Simulation summary

crystal & space group & case & method & summed spin population Σρ(Mn) [electrons] & summed spin population Σρ(N) [electrons] & summed spin population Σρ(O) [electrons] & summed spin population Σρ(Si) [electrons] \\
\hline
disilicon dinitride oxide (Si$_{2}$N$_{2}$O) & No. 36 & Mn atom occupying a Si lattice site, charge state -1, total spin 2, approximate point group C1 & DD-PBE0 on HSE06 geometries & 3.71 & 0.13 & 0.09 & 0.07 \\